Simulation summary

NaAlO2 in I-42d | HSE06 (remark: without LO-TO splitting) | top zone-centre optical mode 810 cm⁻¹
B8 MgTe, (11-20) in-plane biaxial strain of -1.5% | PBEsol | minimum optical phonon frequency ω_min at the Γ point (imaginary modes negative) 97.18 cm⁻¹ | orientationally averaged electronic relative permittivity ε_r,∞ 9.073 | directionally averaged long-wavelength refractive index 3.012
tetragonal Zn4InHg3Al4 in I4mm | r2SCAN | average volume per atom 18.8 Å³/atom
tetragonal W4Al3 in I4/mmm | PBEsol | calculated VBM–CBM gap 0.00 eV
rhombohedral Mo2O3 in R-3c | LDA (remark: doubtful: it includes the strain energy of another functional's geometry) | formation energy -2.17 eV atom⁻¹
tetragonal BeO in I4/m | PBEsol | calculated E_g (direct) 6.551 eV; vs lab value: BeO (wurtzite, P63mc): band gap 10.5 eV (approximate value)
orthorhombic ordered PbGe0.5Si3.5 in Imm2 | PBEsol | Debye temperature (elastic) 325.2 K
CaBi2HfO6 in R3 | r2SCAN | calculated E_g (direct) 3.681 eV
tetragonal Li2RbPSe4 in I-42m | r2SCAN | average volume per atom 26.0 Å³/atom
trigonal Fe7Al2 in P-3m1, under biaxial strain of +3.6% in the (0001) plane, other dimensions fixed | MACE-MPA-0 (machine-learned potential) | minimum optical phonon frequency ω_min at the Γ point (imaginary modes negative) 111.0 cm⁻¹
monoclinic Mg3VO4 in P2/c, (100) in-plane biaxial strain of -2.4% | PBEsol+DMFT | largest lasting magnetic moment of any d shell in the paramagnetic regime 2.894 μB | highest instantaneous on-site magnetic moment of the d electrons 2.974 μB
TaNbCN in P-3m1, on the lattice of TaMoCN | HSE06 | D(E) averaged from about 0.2 eV below to about 0.2 eV above E_F 0.379 states/eV per atom
tetragonal Ni2B in I4/mcm, under uniaxial strain of -2.4% in the [001] direction | r2SCAN | D(E) averaged from about 0.2 eV below to about 0.2 eV above E_F 0.607 states/eV per atom | energy relative to the unstrained structure 4.847 meV atom⁻¹ | uniaxial tensile stress (negative in compression) -7.592 GPa
rhombohedral LiCaSeCl in R3m | r2SCAN | calculated E_g (direct) 3.616 eV
orthorhombic ordered BeHg0.5Zn0.5Te2 in Pmm2 | PBEsol | calculated E_g (direct) 1.306 eV
rhombohedral Sn3SeS5 in R3, under uniaxial strain of -1.5% in the [11-20] direction | LDA | calculated E_g (direct) 1.154 eV
SnGe6Si in R3m | LDA | D(E) averaged from about 0.2 eV below to about 0.2 eV above E_F 0.034 states/eV per atom
tetragonal HfRuCuSi2 in I-4m2, (001) in-plane biaxial strain of +1.5% | MACE-MPA-0 (machine-learned potential) | energy relative to the unstrained structure 4.230 meV atom⁻¹ | mean in-plane normal stress in the tension-positive convention 2.953 GPa
tetragonal Al3AsSb2 in I-4m2, under uniaxial strain of +1.5% in the [001] direction | WC | calculated E_g (direct) 0.855 eV
K2PbTiTe4 in P2/m | HSE06 (remark: doubtful) | electron effective mass 0.59 mₑ
tetragonal BaBe2P2 in I4/mmm | PBEsol (remark: without LO-TO splitting) | top zone-centre optical mode 565 cm⁻¹
tetragonal Ru2Ga3 in I4/mmm, under uniaxial strain of -0.75% in the [100] direction | r2SCAN | unit-cell parameter c 14.28 Å | theoretical density 9.942 g/cm^3 | mean NN distance 2.572 Å | min. Ru–1NN distance 2.551 Å | largest Ru–ligand distance in the first coordination shell 3.118 Å | average lateral strain 0.233 %
tetragonal Hf2SnBi3 in P-4m2 | HSE03 | calculated VBM–CBM gap 0.00 eV
tetragonal ordered Mg1.5Zn0.5Au in P4/mmm | PET-OMAD-S (machine-learned potential) | B_0 73 GPa
Ag2H6As2IBr in Pm | PBEsol | minimum optical phonon frequency ω_min at the Γ point (imaginary modes negative) 20.73 cm⁻¹ | orientationally averaged electronic relative permittivity ε_r,∞ 4.731 | directionally averaged long-wavelength refractive index 2.175
rhombohedral YAuTe2 in R-3m | EV93 | orientationally averaged electronic relative permittivity ε_r,∞ 7.266 | directionally averaged long-wavelength refractive index 2.696
BeZnSeTe in R3m | PBEsol+D3 | calculated E_g (direct) 1.343 eV
rhombohedral In2N in R-3m | vdW-DF-cx | D(E) averaged from about 0.2 eV below to about 0.2 eV above E_F 0.263 states/eV per atom
trigonal Cu2HfP2 in P-3m1, at 4 GPa | r2SCAN | D(E) averaged from about 0.2 eV below to about 0.2 eV above E_F 0.106 states/eV per atom
monoclinic HgSc2Se2Te2 in C2 | PBEsol | average volume per atom 31.6 Å³/atom
orthorhombic ordered Ca2Si0.5Ge0.5O4 in F222 | PBEsol | polycrystalline transverse sound velocity 3.581 km s⁻¹ | Debye temperature (elastic) 502.0 K
orthorhombic W2AuPd3 in Pmm2 | HSE06 | average volume per atom 15.1 Å³/atom